DFT results

crystal; space group; theory; optical index n; birefringence magnitude; measured
orthorhombic caustic soda; -; r2SCAN, of the electrons alone, at long wavelengths; 1.494; 0.029; refractive index = 1.47 (orthorhombic, at 589 nm, middle principal value)
silver(I) cyanide; R3m, no. 160; r2SCAN, of the electrons alone, at long wavelengths; 1.829; 0.384; refractive index = 1.94 (at 589 nm, along c, 298 K)
magnesium indium selenide; P-1, no. 2; r2SCAN, of the electrons alone, at long wavelengths; 2.451; 0.124; -
cesium fluoroborate; I41/amd, no. 141; r2SCAN, of the electrons alone, at long wavelengths; 1.389; 0.006; CsBF4 (orthorhombic, Pnma): refractive index = 1.35 (at 589.6 nm)
rubidium tetraperoxotantalate; I-42m, no. 121; r2SCAN, of the electrons alone, at long wavelengths; 1.617; 0.012; -
Na2O3Sn2; R32, no. 155; r2SCAN, of the electrons alone, at long wavelengths; 2.257; 0.216; -
calcium magnesium tungstate; R3, no. 146; r2SCAN, of the electrons alone, at long wavelengths; 2.017; 0.016; -
magnesium hexafluorogermanate; R-3, no. 148; r2SCAN, of the electrons alone, at long wavelengths; 1.414; 0.003; -
MgCdZnP2; P2/m; r2SCAN, of the electrons alone, at long wavelengths; 3.361; 0.063; -
GaO3Sb; Pc, no. 7; r2SCAN, of the electrons alone; 2.068; 0.172; -
hexagonal lithium cadmium borate; -; r2SCAN, of the electrons alone, at long wavelengths; 1.774; 0.071; -
TaVO5; Cc; r2SCAN, of the electrons alone, at long wavelengths; 2.183; 0.165; -